crystal & case & theory & remark & ⁶⁷Zn quadrupolar coupling constant C_Q [MHz] & ηQ \\
\hline
amorphous InGaZnO4 of low density (4.75 g/cm³) & Zn atom (neighbours O at 1.85, 1.88, 1.92 and 2.47 Å; nearest metal Ga at 2.94 Å; 3.18 Å from the defect) at interstitial H (charge +1; as a hydroxyl; nearest metals Ga at 2.4 Å, In at 2.7 Å, Zn at 2.9 Å, In at 2.9 Å and Zn at 3.2 Å) & LAK on r²SCAN geometries & such values missed their lab check; a learned potential made the glass & 53.4 & 0.28 \\